First-principles data

monoclinic (P21/c) Hf0.75Zr0.25O2 with Ba on 6.25% of the cation sites and compensating vacancies on 3.12% of the O sites, stress-free, one quasi-random Hf23Zr7Ba2O62 cell
functional: r²SCAN+rVV10
lattice angle β: 98.5 deg
volume per cation: 34.84 Å3

monoclinic (P21/c) Hf0.25Zr0.75O2 with Sr on 6.25% of the cation sites and compensating vacancies on 3.12% of the O sites, stress-free, one quasi-random Zr23Hf7Sr2O62 cell
functional: r²SCAN+rVV10
lattice angle β: 98.7 deg
volume per cation: 35.23 Å3

monoclinic (P21/c) Hf0.25Zr0.75O2 with Ca on 6.25% of the cation sites and compensating vacancies on 3.12% of the O sites, stress-free, one quasi-random Zr23Hf7Ca2O62 cell
functional: r²SCAN+rVV10
lattice angle β: 99.1 deg
volume per cation: 35.14 Å3

P21/c monoclinic phase of HfO₂ with Tb dopants at 6.25% of cation sites and charge-neutralizing O vacancies at 1.56% of sites, stress-free, one quasi-random Hf30Tb2O63 cell
functional: r²SCAN+rVV10
lattice angle β: 99.2 deg
volume per cation: 34.81 Å3